Computed values

Fe2Pt3 [R-3m], -1.5% biaxial strain in the (0001) plane, other dimensions held | optB88-vdW | calculated band gap 0.00 eV
Pd6GeSi2 [P-62m], +1% biaxial strain in the (0001) plane | PBE | density of states within about 0.2 eV of the Fermi level 0.210 states/eV per atom
InSbSe₂Te [R3m, #160] | PBE+D3(BJ) (remark: doubtful: the gap is so narrow that the bands may be inverted) | mean electron mass 0.21 m_e
Ge₂CO₆ [C222, #21] | HSE06 | calculated smallest direct gap 5.187 eV